Simulation summary

At the r2SCAN level, the Co_Ni substitutional defect at the (011) twin boundary of MnP-type NiSi (1.51 at/nm² of solute) (remark: the solute's site lies off the boundary plane) shows a shortest Co–Si interatomic distance of 2.22 angstrom, a shortest Co–Ni interatomic distance of 2.60 angstrom, a Bader charge qB of the Co impurity of -0.71 e and a GB expansion along the plane normal, referenced to the clean GB of -0.03 angstrom.